With r2SCAN+D3(BJ), we obtain for HfTi2S6 (space group C2/m) an optical absorption threshold at 10 per micron of 1.329 eV, a R at 589 nm of 42.93 %, a refractive index at 589 nm of 3.630, an extinction coefficient at 589 nm of 2.001, a refractive index at 193 nm of 1.697 and an extinction coefficient at 193 nm of 1.615. With HSE, we obtain for PtSbAs (space group P213, cubic) an optical absorption threshold at 10 per micron of 1.100 eV, a R at 589 nm of 52.98 %, a refractive index at 589 nm of 5.268, an extinction coefficient at 589 nm of 2.351, a refractive index at 193 nm of 1.537 and an extinction coefficient at 193 nm of 2.364. Calculations on YBi2ScO6 (space group P1) with r²SCAN yield an optical absorption threshold at 10 per micron of 3.467 eV, a R at 589 nm of 17.16 %, a refractive index at 589 nm of 2.415, an extinction coefficient at 589 nm of 0.000, a refractive index at 193 nm of 2.410 and an extinction coefficient at 193 nm of 1.563. With GGA-PBEsol, we obtain for a S-for-O substitution (2-fold site) in In6TeO12 (space group R-3, rhombohedral) (S doping level: 8.33%) an optical absorption threshold at 10 per micron of 2.622 eV, a R at 589 nm of 19.22 %, a refractive index at 589 nm of 2.539, an extinction coefficient at 589 nm of 0.219, a refractive index at 193 nm of 2.303 and an extinction coefficient at 193 nm of 0.912.